First-principles data

## ordered SiSe1.5S0.5 in C2
PBE results
average distance d_avg from S to the 2 nearest atoms: 2.163 Å
average distance d_avg from Se to the 2 nearest atoms: 2.309 Å